- rhombohedral FrBiPo2 (space group R-3m): r2SCAN+rVV10 modulus of rigidity 13 GPa, E-modulus 34 GPa
- tetragonal CoPdSn (space group P4/nmm), NSP calculation: r2SCAN meta-GGA V/N 15.9 Å³ per atom
- trigonal MnFeGe (space group P-3m1), double counting: fixed, kelvin: 600: r2SCAN+DMFT at 600 K with a fixed double counting, paramagnetic paramagnetic DMFT band gap 0.0 eV, largest long-lived local moment along one axis in paramagnetic DMFT 3.08 μ_B, highest DMFT-calculated instantaneous local moment along the quantization axis 3.34 μ_B
- orthorhombic PO2 (space group Pmn21): r2SCAN+rVV10 V/N 12.4 Å³ per atom
- orthorhombic LaBiSnS5 (space group Pnma): r2SCAN+rVV10 formation energy per atom -1.12 eV atom⁻¹
- tetragonal Nb2Be17 (space group I4/mcm): r2SCAN meta-GGA formation energy per atom 0.03 eV atom⁻¹
- cubic Rb2HfTaTe6 (space group Fm-3m): r2SCAN+rVV10 modulus of rigidity 22 GPa, E-modulus 58 GPa
- ZrSn2Se6 (space group C2/m): r2SCAN+rVV10 V/N 26.3 Å³ per atom
- tetragonal Hf3P4 (space group P4/nmm): r2SCAN+rVV10 V/N 17.8 Å³ per atom
- monoclinic MgFe4V2O12 (space group Cm): r2SCAN+U total magnetic moment per atom 0.00 Bohr magnetons per atom
- Be2SiON2 (space group Pmc21): r2SCAN meta-GGA V/N 7.9 Å³ per atom
- VOF (space group Fdd2): r2SCAN+U formation energy per atom -2.83 eV atom⁻¹
- monoclinic In2B (space group P21/m): DFT (PBEsol) total magnetic moment per atom 0.00 Bohr magnetons per atom
- orthorhombic ZnSn2Sb2 (space group Imma): r2SCAN+rVV10 V/N 31.9 Å³ per atom
- NiSi3 (space group R-3m): r2SCAN meta-GGA V/N 14.2 Å³ per atom
- hexagonal strontium digermanide (space group P63/mmc): HSE06 hybrid DFT calculated band-gap energy 0.00 eV
- orthorhombic La10Co7Ga3 (space group Pmc21): r2SCAN meta-GGA formation energy per atom -0.19 eV atom⁻¹
- orthorhombic CaAgBi (space group Pnma): HSE06 with spin-orbit coupling SOC-included electronic gap at the HSE06 level 0.11 eV, signed inversion gap at the HSE06 level (positive if normal, negative if inverted) -0.48 eV
- quaternary Heusler TiFeCoSn: r2SCAN meta-GGA density ρ 8.32 g/cm³, decomposition energy (negative if stable) 57 meV per atom, energy of cohesion 4.57 eV atom⁻¹, density of states at the Fermi energy 0.32 per eV per atom
- Mo5P3 (space group Amm2): r2SCAN+rVV10 V/N 14.7 Å³ per atom
- orthorhombic VCrGaN (space group Pmma), double counting: following, bands: pbesol, kelvin: 600: PBEsol+DMFT at 600 K magnetic-ion share of the DMFT DOS at the gap edge where that share is smaller (0 if gapless or if a wide band sets the gap) 0.00 %
- rhombohedral Ti4CrMnInAl (space group R3m): r2SCAN meta-GGA bulk modulus K 102 GPa
- orthorhombic BaFeN2 (space group Cmce): r2SCAN meta-GGA density ρ 5.81 g/cm³, decomposition energy (negative if stable) -18 meV per atom, energy of cohesion 4.65 eV atom⁻¹
- TiWO5 (space group P-1): r2SCAN+rVV10 V/N 12.9 Å³ per atom
- trigonal Sr2AgHgSnBi (space group P3m1): r2SCAN+rVV10 V/N 28.8 Å³ per atom
- orthorhombic Ti3GaC (space group Cmcm): r2SCAN meta-GGA formation energy per atom -0.76 eV atom⁻¹
- triclinic LaGaSiO5 (space group P-1), NSP calculation: r2SCAN meta-GGA density ρ 5.30 g/cm³, energy of cohesion 6.19 eV atom⁻¹
- tetragonal aluminium thiophosphate (space group P-42c): rev-vdW-DF2 interchain binding energy 129 meV/Å, excess energy of a freestanding 1D chain over the lowest-energy crystal 129 meV/Å
- hexagonal Tc4CN (space group P-6m2), (0001)-oriented surface: r2SCAN meta-GGA electron work function 5.66 eV
- monoclinic vanadium(II) phosphate (space group C2/m): r2SCAN+U bulk modulus K 153 GPa
- orthorhombic LaPt (space group Cmcm): r2SCAN meta-GGA calculated band-gap energy 0.00 eV [observed: band gap = 0 eV (a metal, no gap)]
- cubic ThGe (space group Fm-3m): r2SCAN+rVV10 formation energy per atom -0.90 eV atom⁻¹